First-principles data

compound & space group & case & method & remark & result \\
\hline
BaCdMgTe3 & Cmcm & - & DFT (PBEsol) & - & calculated band-gap energy 0.76 eV \\
IrPtTi4 & P4/mmm & - & vdW-DF2 & - & E_f -0.72 eV/atom \\
FeNi4 & Immm & ε_biax = +3% in the (100) plane & EAM (force field) & without LO-TO splitting & maximum zone-center phonon frequency (no LO-TO splitting) 300 1/cm \\
La5O9Y & P31m & - & WC & - & calculated lowest direct bandgap 3.873 eV \\
AgSeO3 & P-1 & - & r2SCAN+D3(BJ) & doubtful: it relaxed to a cell whose proportions differ from the given one's by over 8% & G_VRH 9.74 GPa; VRH-averaged elastic modulus E 26.14 GPa; ν_VRH 0.342 \\
B1 indium nitride & - & shear strain of +4.5% between the [110] and [001] directions & r2SCAN meta-GGA & - & energy difference ΔE with respect to the unstrained lattice 10.76 meV atom⁻¹; shear stress 6.074 GPa \\
CuInOS & R-3m & - & r2SCAN meta-GGA & - & ρ_calc 6.438 g/cm^3; average nearest-neighbor distance 2.277 Å; unit-cell parameter a 3.680 Å; unit-cell parameter c 29.89 Å; mean distance d_avg of the 4 nearest atoms from the In site 2.211 Å \\
AlMo2Rh & I4/mmm & - & optPBE-vdW & - & cell volume per atom 15.0 Å³ per atom \\